bare rutile SnO2(110), ligand transfer O* + MoF6 → O-MoF5* + F*, which hands F to a top Sn atom (originally bonded to 5 O), 1.29 nm² cell by HSE06-D3(BJ)//r²SCAN+rVV10 (remark: not checked against measurements; sensitive to the slab's thickness) -> adsorption energy before reaction (negative if bound) -1.58 eV, reaction energy (from the separated reactants to the product) -2.11 eV, reaction energy (from the separated reactants to the product, at the best site found) -2.47 eV
monoclinic HfO2 in P21/c, Si on Hf's site next to interstitial N, charge +2, spin 1/2, about C1 symmetry, nucleus: Si with 4 O at 1.64 to 1.85 Å and 1 N at 1.78 Å, part of the defect, 1.78 Å from the atom with the most spin by hybrid DFT (HSE06) (remark: the isotropic part lacks core polarization) -> isotropic ²⁹Si hyperfine coupling a 25.8 MHz, axial ²⁹Si hyperfine coupling b (A∥ = a + 2b) -0.82 MHz
polar Pca2₁ ZrO2 containing Nd on 6.25% of cation sites together with compensating O-site vacancies on 1.56% of O sites, (111)-oriented film, ε = +2% (biaxial), one Zr30Nd2O63 special quasirandom structure, monodomain, x1 along the long cell axis, x3 along P referenced to fluorite by DFT-LDA (remark: not checked against measurements) -> elastic constant C44 74 GPa, elastic constant C55 63 GPa, elastic constant C66 91 GPa
SiH3 on the Ni-terminated (100) surface of δ-Ni2Si (axes b < a < c) bearing 13.4 Si atoms per nm², surface cell area 1.05 nm² by rev-vdW-DF2 (remark: this method missed its lab check on clean surfaces; the surface itself rearranges) -> formation energy (against SiH4(g) and H2(g)) -0.90 eV, change in adsorption energy from the clean surface (positive if weaker) 0.97 eV
Sb2Te3, recoiling Sb atom, tetradymite structure, bonded to 6 Te, 140-atom cell at 0 K, at r2SCAN+rVV10's lattice, kicked along [-1 0.39 0.61 0.14], 19° from pointing at a bonded neighbour, on a line that passes 1.0 Å from the Te atom 2.8 Å ahead by r²SCAN molecular dynamics (remark: not checked against measurements; the damage lies in a narrow window, as a stronger kick left none) -> threshold displacement energy (for any lasting damage) 19.7 eV, threshold displacement energy (for a Frenkel pair, not necessarily of the struck atom) 26.0 eV
amorphous SiO2 with 4.1 OH per nm², band of the antisymmetric Si-Cl stretch of Cl bonded to Si (one mode per cell) at the reacting site before the step O-H* + O-Si(nPr)Cl2* → (O)2Si(nPr)Cl* + HCl (earlier: Si(nPr)Cl3 binds at O-H and loses Cl as HCl), 1.5 nm² cell by r²SCAN+rVV10 (remark: one small patch, and a learned potential made the glass) -> mean length of the stretching bonds 2.051 Å, Cartesian force constant between the bond's two atoms (along the bond) 14.1 eV/Å², share of the named motion in the band 78 %
O2* splitting into 2 O* on Ru(10-15) precovered with 1.2 dmbd per nm², 1.69 nm² cell, dmbd: 2,3-dimethylbutadiene by optB88-vdW//rev-vdW-DF2 (remark: the same calculation in rev-vdW-DF2 missed its lab check on clean surfaces' barriers) -> reverse activation barrier from the separately adsorbed products 3.66 eV
In–As bond scission in In(OH)2(H2O)-AsH2, a molecular model of InAs, via acidic hydrolysis with H3O⁺ in water, 3 additional explicit water molecules, 1 M etchant, hydrolysis by ωB97M-V/C-PCM//B3LYP-D4 (remark: this method missed its lab check; the metal has fewer neighbors than in many solids, so may react far more easily than its film; the metal may hold too few waters; ωB97M-V's barriers on metals are below measured ones) -> Gibbs energy barrier at 25 °C (largest rise from the reactants or any minimum reached first) 110.4 kJ/mol, log10 of the Eyring rate per bond in s⁻¹ (25 °C, 1 mol/L of etchant) -6.5
the gas-phase ligand exchange SnHCl3 + SiH4 → SnH2Cl2 + SiH3Cl by transition-state theory with Eckart tunneling on PW6B95-D3(BJ)//ωB97X-D3(BJ) (remark: not checked against measurements) -> log10 of the rate constant in cm³ molecule⁻¹ s⁻¹ (100 °C, high-pressure limit) -31.8, log10 of the rate constant in cm³ molecule⁻¹ s⁻¹ (200 °C, high-pressure limit) -27.8, log10 of the rate constant in cm³ molecule⁻¹ s⁻¹ (300 °C, high-pressure limit) -25.2, log10 of the rate constant in cm³ molecule⁻¹ s⁻¹ (400 °C, high-pressure limit) -23.3
Hf0.5Zr0.5O2 (polar orthorhombic, No. 29) doped with Ga on 3.12% of cation sites and F on 1.56% of anion sites, σ = 0, Zr16Hf15GaO63F SQS (one configuration), monodomain, direction 1 = longest axis, direction 3 = +P defined from the fluorite structure by DFT (r2SCAN) (remark: not checked against measurements) -> piezoelectric constant e33 -1.42 C/m², piezoelectric constant e31 -2.08 C/m², piezoelectric constant e32 -1.67 C/m², piezoelectric constant e15 -0.38 C/m², piezoelectric constant e24 0.69 C/m²
the aqueous cleavage of the Si-N bond of SiF3-N(CH3)2 (a cluster model of SiCN) by acid hydrolysis with H3O⁺, 3 further explicit waters, etchant at 1 mol/L, an alternative to the lowest path found, associative path by ωB97M-V/C-PCM//B3LYP-D4 (remark: this method missed its lab check; ωB97M-V's Si-N barriers are far below those from measured etch rates) -> Gibbs energy barrier at 25 °C (largest rise from the reactants or any minimum reached first) 63.1 kJ/mol
I atom transfer from adsorbed SiI3OCH3 to the Si-terminated NbSi2(10-12) surface, leaving SiI2OCH3* by RPBE//rev-vdW-DF2 (remark: not checked against measurements) -> reaction energy (each species adsorbed separately) -1.29 eV
4H-SiC(0001), with one OH on each top Si atom, C atom (in CHF2; bonded to H and 2 F, and to O of the surface) of reacted CF2 (turned into CHF2 (with H from the slab, on O)), coverage 1.02 per nm² by PBEsol ΔSCF on r²SCAN+rVV10 geometries (remark: an idealized termination; other products may be lower) -> core-level C 1s binding energy (from the vacuum level of the adsorbate-free surface, calibrated to one measured line) 295.52 eV, core-level C 1s binding-energy shift (relative to the substrate's own line) 7.65 eV
Ir(acac)(CO)2 adsorbed on Ir(111) precovered with 5.6 NH per nm², 1.61 nm² cell, acac: acetylacetonate by rev-vdW-DF2 (remark: the layer has a lower arrangement that the search missed; the search may have missed a lower arrangement of the layer) -> work function change on adsorption 0.13 eV
TiN(001)/m-ZrO2(010)/TiN(001) (+5.5 O/nm²), O on N's site (in the electrode's outer plane; nearest its centre are O at 0.0 Å, Ti at 2.1 Å and Ti at 2.1 Å) in a stack by PBEsol on r²SCAN geometries (remark: atoms' shifts narrowly missed their lab check; one small model of the interface) -> initial-state Ti 2p binding-energy shift caused by the defect (one atom 2.1 Å from the defect's centre, the lower in value of 2 sorts there) 0.05 eV, initial-state Ti 2p binding-energy shift caused by the defect (one atom 2.1 Å from the defect's centre, the higher in value of 2 sorts there) 0.31 eV, initial-state Ti 2p binding-energy shift caused by the defect (one atom 2.2 Å from the defect's centre) 0.11 eV, initial-state Ti 2p binding-energy shift caused by the defect (mean over 2 atoms 2.3 Å from the defect's centre) -0.01 eV, initial-state O 1s binding-energy shift caused by the defect (mean over 2 atoms 2.8 Å from the defect's centre) -0.01 eV, initial-state N 1s binding-energy shift caused by the defect (mean over 4 atoms 2.9 Å from the defect's centre) 0.01 eV
a Ge dangling bond (backed by two Ge and one O) near the interface of Al2O3 on Ge(001), 0.3 Å into the Ge from interface 2, the lower (001) face of Ge against Al2O3, total charge 0, reaction: Ge-H + H′2 → Ge-H′ + HH′ by HISS (remark: one path at one site in one model; not checked against measurements) -> energy of the initial state relative to the neutral passivated site alone and H2 in the gas 0.27 eV, energy of the final state relative to the neutral passivated site alone and H2 in the gas 0.27 eV